Calculated properties

When NiAu2Zn (P4/mmm) is calculated with r²SCAN, the G-modulus is 46.8 GPa, the modulus of elasticity is 128 GPa, the lateral contraction ratio ν is 0.37, the calculated density is 14.7 g/cc, the K is 162 GPa and the universal anisotropy factor AU is 1.1.

We ran r²SCAN on Nb6MnAl (Pm-3) and found that its G-modulus is 88.7 GPa, its modulus of elasticity is 225 GPa, its lateral contraction ratio ν is 0.27, its calculated density is 7.69 g/cc, its K is 160 GPa and its universal anisotropy factor AU is 0.15.

We ran r²SCAN on Ba3Y4O9 (R32) and found that its G-modulus is 50.4 GPa, its modulus of elasticity is 131 GPa, its lateral contraction ratio ν is 0.30, its calculated density is 5.55 g/cc, its K is 110 GPa and its universal anisotropy factor AU is 0.37.

We ran r²SCAN on Pd(SeO3)2 (P2_1/c) and found that its G-modulus is 23.9 GPa, its modulus of elasticity is 59.8 GPa, its lateral contraction ratio ν is 0.25, its calculated density is 4.61 g/cc, its K is 34.9 GPa and its universal anisotropy factor AU is 3.8.

We ran r²SCAN on Tb4N2Se3 (C2/m) and found that its G-modulus is 41.0 GPa, its modulus of elasticity is 104 GPa, its lateral contraction ratio ν is 0.27, its calculated density is 7.18 g/cc, its K is 71.4 GPa and its universal anisotropy factor AU is 0.87.

We ran r²SCAN on CaIrAl4Si2 (P4/mmm) and found that its G-modulus is 58.9 GPa, its modulus of elasticity is 148 GPa, its lateral contraction ratio ν is 0.26, its calculated density is 4.59 g/cc, its K is 102 GPa and its universal anisotropy factor AU is 0.03.

We ran r²SCAN on GdCu2O4 (C2/c) and found that its G-modulus is 66.2 GPa, its modulus of elasticity is 176 GPa, its lateral contraction ratio ν is 0.33, its calculated density is 7.43 g/cc, its K is 167 GPa and its universal anisotropy factor AU is 1.0.

When Y6Zn2S3 (C2/m) is calculated with r²SCAN, the G-modulus is 36.7 GPa, the modulus of elasticity is 93.0 GPa, the lateral contraction ratio ν is 0.27, the calculated density is 4.73 g/cc, the K is 66.6 GPa and the universal anisotropy factor AU is 1.0.

When Zr2MoGe6 (C222) is calculated with r²SCAN, the G-modulus is 101 GPa, the modulus of elasticity is 243 GPa, the lateral contraction ratio ν is 0.20, the calculated density is 7.75 g/cc, the K is 134 GPa and the universal anisotropy factor AU is 0.12.

We ran r²SCAN on CoRh5Ga4 (P4/mmm) and found that its G-modulus is 88.1 GPa, its modulus of elasticity is 232 GPa, its lateral contraction ratio ν is 0.32, its calculated density is 10.6 g/cc, its K is 211 GPa and its universal anisotropy factor AU is 0.06.

Measurements on BiTaO4 (phase not stated) find a density of 9.149 g/cm³ (from XRD lattice parameters). When α-bismuth tantalate is calculated with r²SCAN, the G-modulus is 48.7 GPa, the modulus of elasticity is 126 GPa, the lateral contraction ratio ν is 0.30, the calculated density is 9.06 g/cc, the K is 105 GPa and the universal anisotropy factor AU is 0.38.

We ran r²SCAN on beta-cadmium uranate and found that its G-modulus is 44.4 GPa, its modulus of elasticity is 120 GPa, its lateral contraction ratio ν is 0.35, its calculated density is 8.05 g/cc, its K is 123 GPa and its universal anisotropy factor AU is 3.3.

When AcRhH6 (R-3m) is calculated with r²SCAN, the G-modulus is 41.8 GPa, the modulus of elasticity is 103 GPa, the lateral contraction ratio ν is 0.23, the calculated density is 6.89 g/cc, the K is 64.2 GPa and the universal anisotropy factor AU is 0.17.

When K3TiCl6 (P2_1/c) is calculated with r2SCAN+U+rVV10, the G-modulus is 10.5 GPa, the modulus of elasticity is 27.2 GPa, the lateral contraction ratio ν is 0.30, the calculated density is 2.36 g/cc, the K is 22.3 GPa and the universal anisotropy factor AU is 0.20.

We ran r²SCAN on SrCu3Si (P4/nmm) and found that its G-modulus is 30.7 GPa, its modulus of elasticity is 81.9 GPa, its lateral contraction ratio ν is 0.33, its calculated density is 5.81 g/cc, its K is 81.5 GPa and its universal anisotropy factor AU is 1.6.

When Sc3Co2Ga9 (Immm) is calculated with r²SCAN, the G-modulus is 70.1 GPa, the modulus of elasticity is 172 GPa, the lateral contraction ratio ν is 0.23, the calculated density is 6.63 g/cc, the K is 105 GPa and the universal anisotropy factor AU is 0.17.

When Ba5Y8Mn4O21 (I4/m) is calculated with r2SCAN+U, the G-modulus is 60.6 GPa, the modulus of elasticity is 156 GPa, the lateral contraction ratio ν is 0.29, the calculated density is 5.86 g/cc, the K is 123 GPa and the universal anisotropy factor AU is 0.42.

When LaY3Se4 (P6_3/mmc) is calculated with r2SCAN+rVV10, the G-modulus is 38.0 GPa, the modulus of elasticity is 98.7 GPa, the lateral contraction ratio ν is 0.30, the calculated density is 6.05 g/cc, the K is 82.0 GPa and the universal anisotropy factor AU is 1.1.

When SrZnBi2 (I4/mmm) is calculated with r2SCAN+rVV10, the G-modulus is 22.8 GPa, the modulus of elasticity is 57.4 GPa, the lateral contraction ratio ν is 0.26, the calculated density is 8.10 g/cc, the K is 36.9 GPa and the universal anisotropy factor AU is 0.78.

When La2TiIr4Ge3 (P-4m2) is calculated with r²SCAN, the G-modulus is 55.6 GPa, the modulus of elasticity is 149 GPa, the lateral contraction ratio ν is 0.34, the calculated density is 11.6 g/cc, the K is 159 GPa and the universal anisotropy factor AU is 0.05.

When AgCuF4 (P2_1/c) is calculated with r²SCAN, the G-modulus is 20.6 GPa, the modulus of elasticity is 54.4 GPa, the lateral contraction ratio ν is 0.32, the calculated density is 5.26 g/cc, the K is 39.3 GPa and the universal anisotropy factor AU is 6.1.

When La2AgZn4Al3 (P-4m2) is calculated with r²SCAN, the G-modulus is 42.2 GPa, the modulus of elasticity is 107 GPa, the lateral contraction ratio ν is 0.27, the calculated density is 5.98 g/cc, the K is 77.3 GPa and the universal anisotropy factor AU is 0.40.

When Sr3YAg4 (P4/mmm) is calculated with r²SCAN, the G-modulus is 17.0 GPa, the modulus of elasticity is 44.2 GPa, the lateral contraction ratio ν is 0.30, the calculated density is 5.80 g/cc, the K is 37.4 GPa and the universal anisotropy factor AU is 0.04.

We ran r²SCAN on Zr3Mn8Al (P3m1) and found that its G-modulus is 66.7 GPa, its modulus of elasticity is 155 GPa, its lateral contraction ratio ν is 0.17, its calculated density is 6.47 g/cc, its K is 77.4 GPa and its universal anisotropy factor AU is 0.07.